{"compound": "Ba2MnO4", "space_group": "I4/mmm", "system": "(001) surface, 13.1 Å film", "method": "r²SCAN", "remark": "not the ground state", "mean distance to the nearest neighbour [Å]": 2.157, "distance between the film's outermost nuclei [Å]": 10.40, "shortest distance between two atoms [Å]": 1.885}
{"compound": "tetragonal TiGeO4(100) surface", "space_group": "I-4m2", "system": "slab thickness = 5.6 Å", "method": "r²SCAN", "mean distance to the nearest neighbour [Å]": 1.823, "distance between the film's outermost nuclei [Å]": 4.486, "shortest distance between two atoms [Å]": 1.750}
{"compound": "orthorhombic intermetallic Nb5Sn(100) surface", "space_group": "Cmmm", "system": "slab thickness = 9.2 Å", "method": "r²SCAN", "mean distance to the nearest neighbour [Å]": 2.805, "distance between the film's outermost nuclei [Å]": 7.092, "shortest distance between two atoms [Å]": 2.761}
{"compound": "Sc3Zr", "space_group": "P-6m2", "system": "(11-20) surface, 9.8 Å film", "method": "r²SCAN", "mean distance to the nearest neighbour [Å]": 3.075, "distance between the film's outermost nuclei [Å]": 8.232, "shortest distance between two atoms [Å]": 2.976}
{"compound": "Sc2SbTe", "space_group": "P4/mmm", "system": "(110) surface, 5.8 Å film", "method": "r²SCAN", "mean distance to the nearest neighbour [Å]": 2.893, "distance between the film's outermost nuclei [Å]": 3.461, "shortest distance between two atoms [Å]": 2.882}
{"compound": "intermetallic Ca5PdAu4", "system": "slab model of the (110) surface, t ≈ 8 Å, outermost Au atoms replaced with Cu", "method": "PBEsol", "mean distance to the nearest neighbour [Å]": 2.943, "height between the outermost atoms [Å]": 4.999, "distance from a replaced site to the nearest atom of the rest of the film [Å]": 2.843}
{"compound": "hexagonal ReO3 (rhenium oxide)", "space_group": "P6/mmm", "system": "(10-10) facet, slab thickness = 12.3 Å", "method": "r²SCAN", "mean distance to the nearest neighbour [Å]": 1.952, "distance between the film's outermost nuclei [Å]": 11.38, "shortest distance between two atoms [Å]": 1.861}
{"compound": "orthorhombic Ga2NP(110) surface", "space_group": "Pmc21", "system": "slab thickness = 9.1 Å", "method": "HSE06", "mean distance to the nearest neighbour [Å]": 2.003, "distance between the film's outermost nuclei [Å]": 7.916, "shortest distance between two atoms [Å]": 1.816}
{"compound": "cubic intermetallic ScRhCoIn(110) surface", "space_group": "F-43m", "system": "slab thickness = 6.6 Å", "method": "r²SCAN", "mean distance to the nearest neighbour [Å]": 2.595, "distance between the film's outermost nuclei [Å]": 4.838, "shortest distance between two atoms [Å]": 2.476}
{"compound": "cubic intermetallic CaLaZnIn(110) surface", "space_group": "F-43m", "system": "slab thickness = 5.3 Å", "method": "r²SCAN", "mean distance to the nearest neighbour [Å]": 3.094, "distance between the film's outermost nuclei [Å]": 3.410, "shortest distance between two atoms [Å]": 3.011}
{"compound": "tetragonal SrPdP (strontium palladium phosphide)", "space_group": "I41md", "system": "(100) facet, slab thickness = 10.5 Å", "method": "r²SCAN", "mean distance to the nearest neighbour [Å]": 2.611, "distance between the film's outermost nuclei [Å]": 8.720, "shortest distance between two atoms [Å]": 2.324}
{"compound": "tetragonal intermetallic YScAgCu(110) surface", "space_group": "P4mm", "system": "slab thickness = 7.2 Å", "method": "r²SCAN", "mean distance to the nearest neighbour [Å]": 2.791, "distance between the film's outermost nuclei [Å]": 5.061, "shortest distance between two atoms [Å]": 2.629}